First-principles data

## trigonal NiCu2 in P-3m1
PBEsol+DMFT results
max. long-lived d moment (PM state): 0.200 μ_B
maximum equal-time d-shell moment: 1.000 μ_B
quasiparticle mass enhancement 1/Z: 1.729

## Sc2VZn in P4/mmm
DFT (PBEsol) results
remark: not the ground state; doubtful
cell volume per atom: 18 Å^3/atom

## 2H-WSe2 in P6_3/mmc
r2SCAN+rVV10 results
lattice parameter a: 3.300 Å
c lattice constant: 13.15 Å
density: 9.153 g/cm³
avg. NN distance rNN: 2.531 Å
minimum first-shell coordination distance d_min of Se: 2.531 Å
longest Se–X distance (X = first-shell neighbor): 2.531 Å
lab value: a = 3.282, c = 12.937 Å (2H), density 9.2 g/cm³

## monoclinic Y2ZrC3 in C2/m
hybrid DFT (HSE06) results
cell volume per atom: 15 Å^3/atom